First-principles data

Compound; Symmetry; System; Functional; Remark; Distance between Be and its nearest neighbor O in the +2 charge state [Å]; Beryllium displacement from the lattice site in the +2 charge state [Å]; Distance between Be and its nearest neighbor O in the +1 charge state [Å]; Beryllium displacement from the lattice site in the +1 charge state [Å]; Distance between Be and its nearest neighbor O in the -1 charge state [Å]; Beryllium displacement from the lattice site in the -1 charge state [Å]
WO₃; P2₁/c; Be_W center; DD-RSH-CAM; this charge state isn't settled; 1.51; 1.21; 1.56; 0.98; 1.56; 0.79